tetragonal CaFeIrP2 in No. 119
functional: r2SCAN meta-GGA
volume per atom: 15.1 Å³ per atom

tetragonal Ba2CaAu3Sn4 in No. 115, neutral O_{i} center, 30 atoms per supercell, pure elements as reference
functional: MACE-MPA-0 (machine-learned potential)
E_form: -3.32 eV

orthorhombic SrZnGa2 in No. 63
functional: HSE06 hybrid DFT
electronic density of states near the Fermi level (within about 0.2 eV): 0.282 states/eV per atom

triclinic Rh2Cu5 in No. 2, neutral H_{i} center, simulation box of 28 atoms
functional: r2SCAN meta-GGA
maximum host-atom displacement: 0.057 Å

rhombohedral Sc2S3 in No. 167, (10-10) surface, 7.4 Å slab
functional: vdW-DF-cx
ionization potential (IP): 6.42 eV

hexagonal CaLa2Ag3Au3 in No. 189
functional: HSE06 hybrid DFT
calculated bandgap energy: 0.00 eV

orthorhombic Pt5AgZn6 in No. 65, neutral V_{Pt} center (site 3 of 3), simulation box of 36 atoms
functional: r2SCAN meta-GGA
mean outward displacement of first-shell atoms from the defect site: -0.020 Å
maximum host-atom displacement: 0.072 Å

monoclinic CaB2N4H16 in No. 12, neutral N_{i} center, simulation box of 69 atoms
functional: rVV10
maximum host-atom displacement: 1.471 Å

HfZr2SnO8 in P-42m
functional: HSE06 hybrid DFT
calculated bandgap energy: 5.66 eV

SrMg2O3 in Immm, (010) surface, 4.1 Å film
functional: rigid-ion Morse (force field)
E_surf: 0.90 J/m^2

LiBi3O4At2 in Amm2
functional: r2SCAN+D3(BJ)
volume per atom: 21.3 Å³ per atom

rhombohedral Zr3O2 in No. 167
functional: GGA-PBEsol
electronic density of states near the Fermi level (within about 0.2 eV): 0.241 states/eV per atom
Voigt–Reuss–Hill shear modulus: 109.8 GPa
Hill-averaged Young's modulus: 277.0 GPa
elastic tensor component C11: 344.5 GPa
elastic tensor component C12: 92.94 GPa
elastic tensor component C13: 145.0 GPa